formula; system; method; remark; energy released per atom on forming the adsorbed cluster from free gas-phase atoms (positive if exothermic) [eV]
Mn_4 on bare Si(100)-p(2×2) with tilted (buckled) dimers; most stable configuration found, no reaction with the surface; r2SCAN+rVV10; "this method missed its lab check; its magnetic state differs between methods; the flat form isn't level"; 3.17